Cu4SnSb (P4mm)
functional: r²SCAN
remark: without LO-TO splitting
top zone-centre optical mode: 194 cm^-1

HfVCo2B6 (C2/m)
functional: r²SCAN
average V-site bond length (14 nearest neighbors): 2.409 Å

Pb2HfNbSe6 (P4/mmm)
functional: revTPSS
reflectivity at 589 nm: 46.64 %
index of refraction n for 589 nm light: 2.981
589 nm extinction coefficient: 2.549
index of refraction n for 193 nm light: 1.359
193 nm extinction coefficient: 1.474

BaCu2P2 (P4/nmm)
functional: LDA+SOC
N(E) within ~0.2 eV of E_F: 0.385 states/eV per atom